Simulation summary

H4CdCN2OCl2 in No. 2, selenium atom occupying a chlorine lattice site (Se(Cl)) (2-fold site), 1 of 8 replaced / rVV10 (remark: doubtful: the cell isn't fully relaxed) / calculated largest energy gap near the Fermi level: 2.399 eV / calculated electronic gap between occupied and empty levels: 0.486 eV
Hf3Se2 in No. 139, two-dimensional (2D) nanosheet, 2-layer-thick film / r²SCAN+rVV10 / calculated band-gap energy: 0.00 eV
In2PSb (010) surface in No. 11, 11.0 Å thick / DFT-HSE06 / electronic DOS in a window of about ±0.2 eV centered on the Fermi energy: 0.300 states/eV per atom
Ga2InCdAu7 in No. 5 / DFT-PBEsol / electronic DOS in a window of about ±0.4 eV centered on the Fermi energy: 0.306 states/eV per atom / maximum zone-centre vibrational frequency of the computational cell: 177.6 cm-1